{"compound": "ordered Sb2Se0.5S0.5Te2", "space_group": "Pm, no. 6", "system": "two-dimensional (2D) nanosheet, 1L", "method": "DFT-HSE06", "calculated band gap [eV]": 1.16}
{"compound": "ordered Ba0.5Ca0.5SnO3", "space_group": "I-42m, no. 121", "method": "r2SCAN+D3(BJ)-ATM", "calculated band gap [eV]": 2.46}
{"compound": "LiBeBO3", "space_group": "P-1", "method": "HSE06@PBE", "calculated band gap [eV]": 8.11}
{"compound": "Li12Cl9IBr2", "space_group": "C2/m, no. 12", "method": "HSE03", "calculated band gap [eV]": 5.39}
{"compound": "AlN", "system": "(10-10) face, 5.4-Å-thick slab", "method": "HSEsol", "calculated band gap [eV]": 3.68, "lab value": "bulk AlN (hexagonal, P63mc): band gap = 6.28 eV (0 K)"}
{"compound": "orthorhombic GeS", "method": "PBE0@PBE", "calculated band gap [eV]": 2.34, "lab value": "band gap = 1.74 eV (orthorhombic, 4.2 K)"}
{"compound": "GeBiSbTe4", "space_group": "C2/m, no. 12", "method": "HSE06@PBE", "calculated band gap [eV]": 0.60, "lab value": "GeBiSbTe4 (trigonal, R-3m): band gap = 0.2 eV"}
{"compound": "SnPS3", "space_group": "R-3, no. 148", "method": "HSE06@PBE", "calculated band gap [eV]": 2.10}